With DFT-LDA, we obtain for the (11-20) surface of Ba3SrPt3 (R-3) (9.3 Å film) a calculated band gap of 0.00 eV.